PBE gives CdHgZnS3 (space group Cm) a formation energy of -0.51 eV atom⁻¹.
PBEsol predicts that ordered Hf0.5Zr0.5Se2 (space group R-3m) (+0.5% biaxial strain in the (0001) plane) has an atomic volume of 21.2 Å^3/atom.
GFN1-xTB (tight binding) predicts that B2PN (space group P-4m2) (-2.4% biaxial strain in the (001) plane) has a theoretical electronic band gap of 2.38 eV.
PBE predicts that NiAl3 (nickel trialuminide) (space group Imm2) (on the lattice of TiAl3) has a theoretical electronic band gap of 0.00 eV. When unstrained NiAl3 (Pnma) is measured, the band gap is 0 eV (metallic, no gap).